Relaxed structures from a DFT study of SiH3 adsorbed on Co/Si-terminated CoSi(100) precovered with 13.7 Si per nm²

They can include metastable forms and reference structures, such as a clean host or a free molecule. Learned potentials proposed many of the starting structures, and made any amorphous part.

A slab (Co48H3Si65), relaxed in rev-vdW-DF2 with the first 48 atoms held:
116
Lattice="12.4992 0 0 -3.1248 9.3744 0 0 0 27.5" pbc="T T F"
Co 0 2.219 6
Co 6.25 2.219 6
Co 3.125 5.344 6
Co 9.374 5.344 6
Co 0 8.469 6
Co 6.25 8.469 6
Si 0.983 0 6.055
Si 7.232 0 6.055
Si 4.107 3.125 6.055
Si 10.357 3.125 6.055
Si 0.983 6.25 6.055
Si 7.232 6.25 6.055
Si 4.687 0.58 6.874
Si 10.937 0.58 6.874
Co 2.468 1.562 6.929
Co 8.718 1.562 6.929
Si 1.562 3.704 6.874
Si 7.812 3.704 6.874
Co -0.657 4.687 6.929
Co 5.593 4.687 6.929
Si -1.562 6.829 6.874
Si 4.687 6.829 6.874
Co 2.468 7.812 6.929
Co 8.718 7.812 6.929
Co 4.687 2.468 8.21
Co 10.937 2.468 8.21
Co 1.562 5.593 8.21
Co 7.812 5.593 8.21
Co -1.562 8.718 8.21
Co 4.687 8.718 8.21
Si 0.58 1.562 8.264
Si 6.829 1.562 8.264
Si 3.704 4.687 8.264
Si 9.954 4.687 8.264
Si 0.58 7.812 8.264
Si 6.829 7.812 8.264
Co 5.344 0 9.138
Co 11.594 0 9.138
Si 3.125 0.983 9.084
Si 9.374 0.983 9.084
Co 2.219 3.125 9.138
Co 8.469 3.125 9.138
Si 0 4.107 9.084
Si 6.25 4.107 9.084
Co -0.906 6.25 9.138
Co 5.344 6.25 9.138
Si 3.125 7.232 9.084
Si 9.374 7.232 9.084
Co 0.013 2.221 10.407
Co 6.262 2.213 10.411
Co 3.118 5.334 10.431
Co 9.386 5.337 10.421
Co -0.006 8.461 10.43
Co 6.242 8.461 10.432
Si 0.984 0.014 10.51
Si 7.236 0.009 10.511
Si 4.117 3.119 10.473
Si 10.364 3.134 10.487
Si 0.978 6.241 10.488
Si 7.237 6.248 10.467
Si 4.694 0.584 11.269
Si 10.94 0.589 11.268
Si 1.556 3.688 11.3
Si 7.807 3.684 11.295
Co 5.61 4.699 11.319
Si 4.68 6.844 11.303
Si -1.573 6.854 11.296
Co 2.489 7.801 11.31
Co 8.733 7.802 11.309
Co 2.452 1.575 11.365
Co 8.692 1.576 11.385
Co -0.648 4.702 11.35
Co 4.723 2.464 12.609
Co 10.967 2.464 12.599
Co 7.839 5.516 12.614
Si 3.743 4.616 12.664
Co 1.532 5.503 12.657
Si 0.607 7.761 12.734
Si 6.835 7.763 12.738
Co 4.714 8.748 12.735
Co -1.535 8.769 12.726
Si 9.996 4.642 12.761
Si 0.604 1.607 12.867
Si 6.843 1.588 12.863
Co 2.219 9.274 13.448
Co 8.471 9.268 13.427
Si 3.239 0.912 13.459
Si 9.487 0.921 13.469
Si 6.213 4.074 13.512
Co -0.96 6.295 13.501
Co 5.277 6.25 13.539
Si 9.329 7.136 13.462
Si 3.081 7.178 13.462
Si -0.017 4.071 13.586
Co 2.291 3.098 13.695
Co 8.443 3.12 13.726
Si 2.78 5.228 14.838
Si 8.36 5.229 14.918
Si -0.86 7.91 15.139
Si 0.456 0.107 15.21
Si 5.441 7.791 15.238
Si 3.588 9.328 15.237
Si 7.38 9.262 15.515
Si 9.687 2.168 15.643
Si 3.527 2.304 15.564
Si -1.854 5.746 15.62
Si 1.123 9.318 15.558
Si 7.371 2.222 15.659
Si 1.195 2.345 15.707
Si 6.075 5.516 15.687
Si -0.872 3.577 15.782
Si 5.45 3.395 16.497
Si 5.268 3.137 18.828
H 5.1 1.693 19.175
H 4.085 3.903 19.322
H 6.504 3.66 19.483

A slab (Co48H3Si65), relaxed in rev-vdW-DF2 with the first 48 atoms held:
116
Lattice="12.4992 0 0 -3.1248 9.3744 0 0 0 27.5" pbc="T T F"
Co 0 2.219 6
Co 6.25 2.219 6
Co 3.125 5.344 6
Co 9.374 5.344 6
Co 0 8.469 6
Co 6.25 8.469 6
Si 0.983 0 6.055
Si 7.232 0 6.055
Si 4.107 3.125 6.055
Si 10.357 3.125 6.055
Si 0.983 6.25 6.055
Si 7.232 6.25 6.055
Si 4.687 0.58 6.874
Si 10.937 0.58 6.874
Co 2.468 1.562 6.929
Co 8.718 1.562 6.929
Si 1.562 3.704 6.874
Si 7.812 3.704 6.874
Co -0.657 4.687 6.929
Co 5.593 4.687 6.929
Si -1.562 6.829 6.874
Si 4.687 6.829 6.874
Co 2.468 7.812 6.929
Co 8.718 7.812 6.929
Co 4.687 2.468 8.21
Co 10.937 2.468 8.21
Co 1.562 5.593 8.21
Co 7.812 5.593 8.21
Co -1.562 8.718 8.21
Co 4.687 8.718 8.21
Si 0.58 1.562 8.264
Si 6.829 1.562 8.264
Si 3.704 4.687 8.264
Si 9.954 4.687 8.264
Si 0.58 7.812 8.264
Si 6.829 7.812 8.264
Co 5.344 0 9.138
Co 11.594 0 9.138
Si 3.125 0.983 9.084
Si 9.374 0.983 9.084
Co 2.219 3.125 9.138
Co 8.469 3.125 9.138
Si 0 4.107 9.084
Si 6.25 4.107 9.084
Co -0.906 6.25 9.138
Co 5.344 6.25 9.138
Si 3.125 7.232 9.084
Si 9.374 7.232 9.084
Co 0.013 2.229 10.409
Co 6.266 2.218 10.406
Co 3.123 5.332 10.439
Co 9.372 5.335 10.437
Co -0.001 8.454 10.43
Co 6.243 8.456 10.431
Si 0.987 0.018 10.491
Si 7.238 0.01 10.504
Si 4.12 3.125 10.471
Si 10.364 3.139 10.48
Si 0.983 6.239 10.484
Si 7.231 6.241 10.478
Si 4.692 0.579 11.261
Si 10.942 0.589 11.26
Si 1.564 3.687 11.299
Si 7.806 3.681 11.3
Si 4.685 6.844 11.297
Si -1.576 6.857 11.3
Co 2.501 7.804 11.31
Co 8.733 7.805 11.306
Co 2.448 1.571 11.36
Co 8.695 1.573 11.372
Co -0.653 4.722 11.376
Co 5.61 4.698 11.354
Co 4.717 2.447 12.577
Co 10.959 2.461 12.581
Si 3.735 4.607 12.69
Si 9.981 4.638 12.73
Co 1.52 5.493 12.663
Co 7.806 5.491 12.666
Si 0.616 7.737 12.712
Si 6.844 7.753 12.721
Co 4.72 8.741 12.732
Co -1.529 8.761 12.698
Si 0.595 1.599 12.837
Si 6.848 1.586 12.843
Co 2.22 9.277 13.441
Co 8.476 9.271 13.43
Si 3.237 0.914 13.457
Si 9.485 0.914 13.451
Co 5.287 6.276 13.549
Si 9.32 7.146 13.456
Si 3.083 7.171 13.462
Si -0.018 4.038 13.586
Si 6.18 4.026 13.589
Co -0.987 6.309 13.568
Co 2.264 3.078 13.692
Co 8.477 3.096 13.71
Si 2.708 5.225 14.839
Si 8.359 5.189 14.917
Si -0.824 8.093 14.967
Si 0.414 0.141 15.25
Si 5.426 7.889 15.153
Si 3.575 9.37 15.228
Si 7.376 9.29 15.524
Si 9.721 2.186 15.61
Si 3.467 2.273 15.611
Si -1.905 5.75 15.64
Si 1.145 9.352 15.573
Si 7.423 2.22 15.682
Si 1.162 2.383 15.715
Si -0.875 3.603 15.774
Si 6.148 5.697 15.774
Si 5.462 3.505 15.925
Si -2.031 6.637 17.823
H 9.357 7.631 17.936
H -0.748 7.292 18.228
H 10.195 5.493 18.75

A slab (Co48H3Si65), relaxed in rev-vdW-DF2 with the first 48 atoms held:
116
Lattice="12.4992 0 0 -3.1248 9.3744 0 0 0 27.5" pbc="T T F"
Co 0 2.219 6
Co 6.25 2.219 6
Co 3.125 5.344 6
Co 9.374 5.344 6
Co 0 8.469 6
Co 6.25 8.469 6
Si 0.983 0 6.055
Si 7.232 0 6.055
Si 4.107 3.125 6.055
Si 10.357 3.125 6.055
Si 0.983 6.25 6.055
Si 7.232 6.25 6.055
Si 4.687 0.58 6.874
Si 10.937 0.58 6.874
Co 2.468 1.562 6.929
Co 8.718 1.562 6.929
Si 1.562 3.704 6.874
Si 7.812 3.704 6.874
Co -0.657 4.687 6.929
Co 5.593 4.687 6.929
Si -1.562 6.829 6.874
Si 4.687 6.829 6.874
Co 2.468 7.812 6.929
Co 8.718 7.812 6.929
Co 4.687 2.468 8.21
Co 10.937 2.468 8.21
Co 1.562 5.593 8.21
Co 7.812 5.593 8.21
Co -1.562 8.718 8.21
Co 4.687 8.718 8.21
Si 0.58 1.562 8.264
Si 6.829 1.562 8.264
Si 3.704 4.687 8.264
Si 9.954 4.687 8.264
Si 0.58 7.812 8.264
Si 6.829 7.812 8.264
Co 5.344 0 9.138
Co 11.594 0 9.138
Si 3.125 0.983 9.084
Si 9.374 0.983 9.084
Co 2.219 3.125 9.138
Co 8.469 3.125 9.138
Si 0 4.107 9.084
Si 6.25 4.107 9.084
Co -0.906 6.25 9.138
Co 5.344 6.25 9.138
Si 3.125 7.232 9.084
Si 9.374 7.232 9.084
Co 0.006 2.215 10.411
Co 6.266 2.217 10.409
Co 3.127 5.335 10.436
Co 9.376 5.335 10.428
Co -0.006 8.468 10.431
Co 6.242 8.457 10.427
Si 0.985 0.009 10.509
Si 7.236 0.013 10.508
Si 4.119 3.122 10.479
Si 10.362 3.128 10.479
Si 7.234 6.238 10.478
Si 0.983 6.253 10.476
Si 4.693 0.589 11.27
Si 10.938 0.589 11.265
Si 1.549 3.69 11.296
Si 7.808 3.678 11.3
Co -0.65 4.703 11.318
Si -1.571 6.848 11.297
Si 4.681 6.844 11.298
Co 2.486 7.812 11.309
Co 8.739 7.795 11.31
Co 2.442 1.576 11.377
Co 8.701 1.574 11.378
Co 5.611 4.693 11.352
Co 4.72 2.453 12.607
Co 10.971 2.487 12.608
Co 1.533 5.524 12.623
Co 7.827 5.487 12.648
Si 3.738 4.614 12.68
Si 0.602 7.768 12.742
Si 6.843 7.754 12.711
Co -1.536 8.749 12.732
Co 4.717 8.742 12.722
Si 0.582 1.59 12.84
Si 10.006 4.635 12.752
Si 6.86 1.582 12.878
Co 8.46 9.267 13.418
Si 3.225 0.92 13.465
Si 9.491 0.922 13.463
Si -0.021 4.093 13.547
Co -0.932 6.245 13.494
Co 5.294 6.286 13.548
Si 9.332 7.138 13.473
Si 3.078 7.198 13.462
Co 2.209 9.286 13.456
Si 6.215 4.051 13.575
Co 2.217 3.109 13.686
Co 8.498 3.099 13.725
Si 2.79 5.258 14.82
Si 8.435 5.236 14.928
Si 5.421 7.906 15.147
Si 0.462 0.057 15.19
Si -0.878 7.815 15.206
Si 3.528 9.355 15.286
Si 1.089 9.284 15.55
Si 7.379 9.308 15.528
Si 3.387 2.241 15.633
Si 9.738 2.235 15.609
Si 1.055 2.372 15.6
Si -1.716 5.596 15.57
Si 7.428 2.194 15.696
Si 6.16 5.677 15.746
Si 5.435 3.472 15.85
Si -0.907 3.514 16.413
Si -0.978 3.311 18.754
H 11.63 1.875 19.151
H 10.228 3.868 19.255
H 0.155 4.071 19.363

A slab (Co48H3Si65), relaxed in rev-vdW-DF2 with the first 48 atoms held:
116
Lattice="12.4992 0 0 -3.1248 9.3744 0 0 0 27.5" pbc="T T F"
Co 0 2.219 6
Co 6.25 2.219 6
Co 3.125 5.344 6
Co 9.374 5.344 6
Co 0 8.469 6
Co 6.25 8.469 6
Si 0.983 0 6.055
Si 7.232 0 6.055
Si 4.107 3.125 6.055
Si 10.357 3.125 6.055
Si 0.983 6.25 6.055
Si 7.232 6.25 6.055
Si 4.687 0.58 6.874
Si 10.937 0.58 6.874
Co 2.468 1.562 6.929
Co 8.718 1.562 6.929
Si 1.562 3.704 6.874
Si 7.812 3.704 6.874
Co -0.657 4.687 6.929
Co 5.593 4.687 6.929
Si -1.562 6.829 6.874
Si 4.687 6.829 6.874
Co 2.468 7.812 6.929
Co 8.718 7.812 6.929
Co 4.687 2.468 8.21
Co 10.937 2.468 8.21
Co 1.562 5.593 8.21
Co 7.812 5.593 8.21
Co -1.562 8.718 8.21
Co 4.687 8.718 8.21
Si 0.58 1.562 8.264
Si 6.829 1.562 8.264
Si 3.704 4.687 8.264
Si 9.954 4.687 8.264
Si 0.58 7.812 8.264
Si 6.829 7.812 8.264
Co 5.344 0 9.138
Co 11.594 0 9.138
Si 3.125 0.983 9.084
Si 9.374 0.983 9.084
Co 2.219 3.125 9.138
Co 8.469 3.125 9.138
Si 0 4.107 9.084
Si 6.25 4.107 9.084
Co -0.906 6.25 9.138
Co 5.344 6.25 9.138
Si 3.125 7.232 9.084
Si 9.374 7.232 9.084
Co 0.01 2.215 10.412
Co 6.266 2.22 10.405
Co 3.126 5.337 10.435
Co 9.371 5.336 10.439
Co -0.006 8.459 10.433
Co 6.244 8.453 10.431
Si 0.988 0.01 10.502
Si 7.237 0.01 10.497
Si 4.121 3.128 10.469
Si 10.362 3.132 10.482
Si 0.981 6.246 10.485
Si 7.233 6.24 10.484
Si 4.698 0.586 11.259
Si 10.945 0.577 11.275
Si 1.563 3.696 11.288
Si 7.805 3.682 11.302
Si 4.685 6.842 11.294
Si -1.571 6.854 11.295
Co 2.495 7.811 11.315
Co 8.737 7.803 11.325
Co 2.455 1.579 11.351
Co 8.69 1.575 11.354
Co -0.651 4.702 11.35
Co 5.611 4.694 11.353
Co 4.719 2.456 12.58
Co 10.96 2.455 12.596
Co 1.526 5.504 12.647
Si 3.738 4.619 12.683
Co 7.805 5.481 12.676
Si 6.844 7.742 12.72
Si 0.607 7.762 12.735
Co 4.725 8.739 12.723
Co -1.523 8.785 12.727
Si 0.587 1.621 12.787
Si 9.995 4.631 12.753
Si 6.846 1.587 12.851
Si 3.237 0.922 13.443
Si 9.457 0.924 13.409
Co 2.215 9.286 13.448
Co -0.954 6.285 13.499
Co 5.275 6.277 13.546
Si 9.342 7.125 13.464
Si 3.071 7.186 13.466
Co 8.458 9.248 13.495
Si 6.18 4.027 13.609
Si -0.016 4.064 13.583
Co 2.273 3.092 13.676
Co 8.482 3.092 13.737
Si 2.725 5.231 14.829
Si 8.395 5.222 14.931
Si 0.733 0.121 14.965
Si 5.377 7.925 15.116
Si -0.761 7.815 15.194
Si 6.641 0.005 15.296
Si 7.373 9.219 15.513
Si 9.72 2.146 15.611
Si 3.505 2.285 15.585
Si -1.831 5.724 15.638
Si 1.142 9.322 15.569
Si 7.419 2.224 15.7
Si 1.205 2.357 15.697
Si 6.155 5.726 15.738
Si -0.861 3.553 15.771
Si 5.483 3.53 15.978
Si 8.096 8.804 17.726
H 8.704 7.441 17.833
H 12.215 0.445 18.197
H 6.88 8.878 18.595
